Computed values

* ordered ZnS₀.₅Se₀.₅ in P3m1: DFT (LDA) shear modulus (Hill average) 27.67 GPa, Young's modulus (Hill average) 74.90 GPa, elastic constant C11 122.8 GPa, elastic constant C12 70.95 GPa, elastic constant C13 57.25 GPa
* VCr₂O₆ in Cmmm: DFT-r2SCAN net moment 0.56 μB per atom
* CsBiRe₂O₈ in P3̄m1, -3% biaxial strain parallel to (0001): DFT-PBEsol density of states within about 0.4 eV of the Fermi level 0.424 states/eV per atom, energy relative to the unstrained cell 6.214 meV/atom, mean in-plane stress, positive in tension -1.477 GPa
* TiS₂ in P3̄m1: GFN1-xTB (tight binding) (remark: doubtful: it relaxed to a cell whose proportions differ from the given one's by over 8%; without LO-TO splitting) top optical phonon 312 cm⁻¹
* HfNbP2 in P-6m2: DFT-PBEsol lattice constant a 3.591 Å, lattice constant c 11.95 Å, density 8.299 g/cm³, mean distance to the nearest neighbour 2.515 Å, shortest distance from P to its first shell of neighbours 2.460 Å, longest distance from P to its first shell of neighbours 2.653 Å
* Pb₃HgSe₄ in R3̄m: DFT-PBE mean electron mass 0.20 electron masses
* BP in P6̄m2: rev-vdW-DF2 density 2.175 g/cm³, mean distance to the nearest neighbour 1.853 Å, lattice constant a 3.210 Å, lattice constant c 7.150 Å, mean distance from the P site to its 3 nearest neighbours 1.853 Å [expt.: BP (diamond-like, F-43m): density 2.966 g/cm³]
* Sn₂GeSeTe₂ in P3̄m1, +1.6% biaxial strain parallel to (0001): DFT-PBEsol strain normal to the (0001) plane -2.139 %
* MoNbTi₂O₈ in C2/m: DFT-PBEsol lattice constant a 9.443 Å, lattice constant b 5.851 Å, lattice constant c 4.722 Å, density 5.253 g/cm³, mean distance to the nearest neighbour 1.972 Å, β of the conventional cell 91.40 °
* ordered Mo₀.₂₅W₀.₇₅Se₂, sheet, +3% equibiaxial in-plane strain: GFN1-xTB (tight binding) energy relative to the unstrained cell 19.35 meV/atom, mean in-plane stress, positive in tension 3.106 N/m
* Mo₃ReS₈ in P6̄m2, +1% uniaxial deformation along [112̄0]: PBE+D3(BJ) volume 17.2 Å³ per atom
* TaZr₂NbO₈ in P4̄m2, 5 GPa: DFT-PBEsol lattice constant a 3.540 Å, lattice constant c 9.986 Å, density 7.753 g/cm³, mean distance to the nearest neighbour 2.063 Å, shortest distance from Zr to its first shell of neighbours 2.065 Å, longest distance from Zr to its first shell of neighbours 2.324 Å